## low-density amorphous InGaZnO4 (5.24 g/cm³), 11 non-hydroxyl O atoms (those within 4 Å of the defect) at interstitial H (charge -1; as a hydroxyl; nearest metals Ga at 2.5 Å, Zn at 2.5 Å, In at 2.7 Å, Zn at 3.0 Å and In at 3.1 Å)
DFT (r2SCAN) results
remark: not checked against measurements; a learned potential made the glass; it may ionize in a larger cell; metals trap two of the electrons, and in HSE06 such forms are almost never as stable as charge +1; includes a lasting rearrangement of the glass; without the cell's charged background, about 0.2 eV higher per unit of positive charge
mean initial-state O 1s binding-energy shift (relative to the same atoms without the defect): -0.22 eV